Computed values

When the reaction Co(CH2CHCH2)* + O* → Co(CH2CHCH)* + OH* on Co(0001) is calculated with rev-vdW-DF2, the C-H distance in the transition state (breaking bond) is 1.51 Å, the H-O distance in the transition state (forming bond) is 1.25 Å, the magnitude of the transition state's imaginary frequency (rigid slab) is 1501 cm-1, the net Bader charge on the adsorbate in the transition state is -1.03 e and the zero-point correction to the forward barrier is -0.13 eV.
When the reaction Ru(PhEt)(chd)* → Ru(cyclo[CH2CHCHCHCHCH])(PhEt)* + H* on Ru(10-15) (PhEt: ethylbenzene, chd: 1,3-cyclohexadiene) is calculated with rev-vdW-DF2, the C-H distance in the transition state (breaking bond) is 1.51 Å, the magnitude of the transition state's imaginary frequency (rigid slab) is 827 cm-1, the net Bader charge on the adsorbate in the transition state is -0.69 e and the zero-point correction to the forward barrier is -0.13 eV.
We ran rev-vdW-DF2 on CH3(ads) → CH2(ads) + H(ads) on the Ni(111) surface and found that its C-H distance in the transition state (breaking bond) is 1.74 Å, its magnitude of the transition state's imaginary frequency (rigid slab) is 795 cm-1, its net Bader charge on the adsorbate in the transition state is -0.36 e and its zero-point correction to the forward barrier is -0.14 eV.
When the reaction Rh(CH2CHCH2)* + O* → Rh(CH2CHCH)* + OH* on Rh(211) is calculated with rev-vdW-DF2, the C-H distance in the transition state (breaking bond) is 1.40 Å, the H-O distance in the transition state (forming bond) is 1.25 Å, the magnitude of the transition state's imaginary frequency (rigid slab) is 1541 cm-1, the net Bader charge on the adsorbate in the transition state is -0.62 e and the zero-point correction to the forward barrier is -0.13 eV.
We ran rev-vdW-DF2 on the reaction Mo((CH3)3CN)2(N(CH3)2)2* + O* → Mo(CH3C(CH2)(CH3)N)((CH3)3CN)(N(CH3)2)2* + OH* on Mo(111) and found that its C-H distance in the transition state (breaking bond) is 1.45 Å, its H-O distance in the transition state (forming bond) is 1.24 Å, its magnitude of the transition state's imaginary frequency (rigid slab) is 1381 cm-1, its net Bader charge on the adsorbate in the transition state is -2.99 e and its zero-point correction to the forward barrier is -0.17 eV.
We ran rev-vdW-DF2 on CH3CH2CH* dissociation to CH3CH2C* + H* on the TiN(100) surface exposing both N and Ti and found that its C-H distance in the transition state (breaking bond) is 2.03 Å, its magnitude of the transition state's imaginary frequency (rigid slab) is 360 cm-1, its net Bader charge on the adsorbate in the transition state is -0.36 e and its zero-point correction to the forward barrier is -0.15 eV.
When CH3C(CH)NC(CH3)NC(CH2)CH2(ads) → CH3C(C)NC(CH3)NC(CH2)CH2(ads) + H(ads) on the Cu(111) surface is calculated with rev-vdW-DF2, the C-H distance in the transition state (breaking bond) is 1.80 Å, the magnitude of the transition state's imaginary frequency (rigid slab) is 918 cm-1, the net Bader charge on the adsorbate in the transition state is -1.19 e and the zero-point correction to the forward barrier is -0.19 eV.
We ran rev-vdW-DF2 on Ti(C2H5)Br3* -> Ti(C2H4)Br3* + H* on γ-TiAl(110) with Al termination (remark: further bonds break past the saddle) and found that its C-H distance in the transition state (breaking bond) is 1.55 Å, its magnitude of the transition state's imaginary frequency (rigid slab) is 534 cm-1, its net Bader charge on the adsorbate in the transition state is -1.42 e and its zero-point correction to the forward barrier is -0.12 eV.
When the reaction iPr-amd* → CH3CH(CH3)NC(CH3)NC(CH3)CH3* + H* on Al/Ni-terminated NiAl(110) (iPr-amd: N,N'-diisopropylacetamidinate) is calculated with rev-vdW-DF2, the C-H distance in the transition state (breaking bond) is 1.65 Å, the magnitude of the transition state's imaginary frequency (rigid slab) is 628 cm-1, the net Bader charge on the adsorbate in the transition state is -1.41 e and the zero-point correction to the forward barrier is -0.21 eV.
When the reaction cyclo[CH2CH2CH2CH2CH2CH]* → cyclo[CH2CH2CH2CH2CHCH]* + H* on Si-terminated TiSi(210) (axes b < c < a) is calculated with rev-vdW-DF2, the C-H distance in the transition state (breaking bond) is 1.50 Å, the magnitude of the transition state's imaginary frequency (rigid slab) is 790 cm-1, the net Bader charge on the adsorbate in the transition state is -0.42 e and the zero-point correction to the forward barrier is -0.14 eV.
We ran rev-vdW-DF2 on the reaction Ti(CH3CH(CH3)O)2* → Ti(CH3CH(CH3)O)(CH3C(CH3)O)* + H* on Si-terminated C49-TiSi2(021) (axes a < c < b) (remark: the barrier may be too low, as DFT didn't follow the whole path; the saddle is mainly another motion than the bond's breaking) and found that its C-H distance in the transition state (breaking bond) is 2.31 Å, its magnitude of the transition state's imaginary frequency (rigid slab) is 36 cm-1, its net Bader charge on the adsorbate in the transition state is -0.38 e and its zero-point correction to the forward barrier is -0.16 eV.
When the reaction Ir(MeCp)(chd)* → Ir(cyclo[CH2CHCHCHCHCH])(MeCp)* + H* on Ir(111) precovered with 3.7 NH per nm² (1.61 nm² cell, chd: 1,3-cyclohexadiene) is calculated with rev-vdW-DF2 (remark: the barrier may be too high, as the path starts above the reactants' lowest state; the layer rearranges into a higher form than its reference, and a lower one may exist; the search may have missed a lower arrangement of the layer), the C-H distance in the transition state (breaking bond) is 1.38 Å, the magnitude of the transition state's imaginary frequency (rigid slab) is 496 cm-1, the net Bader charge on the adsorbate in the transition state is 0.08 e and the zero-point correction to the forward barrier is -0.23 eV.
We ran rev-vdW-DF2 on θ-CuAl2(001), Al-terminated: cyclo[CH2CH2CH2CH2CH2CH2CH2CH]* → cyclo[CH2CH2CH2CH2CH2CH2CHCH]* + H* and found that its C-H distance in the transition state (breaking bond) is 1.92 Å, its magnitude of the transition state's imaginary frequency (rigid slab) is 340 cm-1, its net Bader charge on the adsorbate in the transition state is -0.91 e and its zero-point correction to the forward barrier is -0.18 eV.
When CH3N(C)CH2* + O* → CH3N(C)CH* + OH* on W(110) is calculated with rev-vdW-DF2, the C-H distance in the transition state (breaking bond) is 1.55 Å, the H-O distance in the transition state (forming bond) is 1.21 Å, the magnitude of the transition state's imaginary frequency (rigid slab) is 1359 cm-1, the net Bader charge on the adsorbate in the transition state is -2.09 e and the zero-point correction to the forward barrier is -0.14 eV.
When the reaction Mo(C6H6)* → Mo(cyclo[CCHCHCHCHCH])* + H* on Si-terminated tetragonal MoSi2(112) is calculated with rev-vdW-DF2, the C-H distance in the transition state (breaking bond) is 1.84 Å, the magnitude of the transition state's imaginary frequency (rigid slab) is 762 cm-1, the net Bader charge on the adsorbate in the transition state is -0.26 e and the zero-point correction to the forward barrier is -0.20 eV.
When the splitting of cyclo[C(CH2)CHCHCHCH] into cyclo[C(CH)CHCHCHCH] and atomic hydrogen on silicon-terminated PtSi(011) (all species adsorbed, axes b < a < c) is calculated with rev-vdW-DF2, the C-H distance in the transition state (breaking bond) is 1.79 Å, the magnitude of the transition state's imaginary frequency (rigid slab) is 895 cm-1, the net Bader charge on the adsorbate in the transition state is -1.18 e and the zero-point correction to the forward barrier is -0.22 eV.
When the reaction CH3CCH* → CH3CC* + H* on Si-terminated Mo5Si3(110) is calculated with rev-vdW-DF2, the C-H distance in the transition state (breaking bond) is 1.53 Å, the magnitude of the transition state's imaginary frequency (rigid slab) is 1001 cm-1, the net Bader charge on the adsorbate in the transition state is -1.35 e and the zero-point correction to the forward barrier is -0.19 eV.
We ran rev-vdW-DF2 on the reaction CH2N* → HCN* + H* on Al-terminated Al3Ta(110) and found that its C-H distance in the transition state (breaking bond) is 1.88 Å, its magnitude of the transition state's imaginary frequency (rigid slab) is 759 cm-1, its net Bader charge on the adsorbate in the transition state is -2.30 e and its zero-point correction to the forward barrier is -0.20 eV.
When CH3C(CH3)C(CH3)CH3* → CH3C(CH2)C(CH3)CH3* + H* on the Al-terminated RuAl(100) surface is calculated with rev-vdW-DF2, the C-H distance in the transition state (breaking bond) is 1.67 Å, the magnitude of the transition state's imaginary frequency (rigid slab) is 731 cm-1, the net Bader charge on the adsorbate in the transition state is -1.51 e and the zero-point correction to the forward barrier is -0.13 eV.
We ran rev-vdW-DF2 on N(CH3)2* dissociation to CH3NCH2* + H* on the NiSi(111) surface exposing both Ni and Si and found that its C-H distance in the transition state (breaking bond) is 1.77 Å, its magnitude of the transition state's imaginary frequency (rigid slab) is 530 cm-1, its net Bader charge on the adsorbate in the transition state is -0.78 e and its zero-point correction to the forward barrier is -0.13 eV.
We ran rev-vdW-DF2 on the reaction Co(iPr-amd)* → Co(CH3CH(CH2)NC(CH3)NCH(CH3)CH3)* + H* on Al/Co-terminated CoAl(110) (iPr-amd: N,N'-diisopropylacetamidinate) and found that its C-H distance in the transition state (breaking bond) is 1.57 Å, its magnitude of the transition state's imaginary frequency (rigid slab) is 952 cm-1, its net Bader charge on the adsorbate in the transition state is -0.53 e and its zero-point correction to the forward barrier is -0.17 eV.
When the reaction CH3* → CH2* + H* on Si-terminated CoSi2(111) is calculated with rev-vdW-DF2, the C-H distance in the transition state (breaking bond) is 1.74 Å, the magnitude of the transition state's imaginary frequency (rigid slab) is 643 cm-1, the net Bader charge on the adsorbate in the transition state is -0.93 e and the zero-point correction to the forward barrier is -0.13 eV.
We ran rev-vdW-DF2 on CH3CH2CH2* dissociation to CH3CHCH2* + H* on the IrAl(110) surface exposing both Al and Ir and found that its C-H distance in the transition state (breaking bond) is 1.58 Å, its magnitude of the transition state's imaginary frequency (rigid slab) is 737 cm-1, its net Bader charge on the adsorbate in the transition state is -0.17 e and its zero-point correction to the forward barrier is -0.11 eV.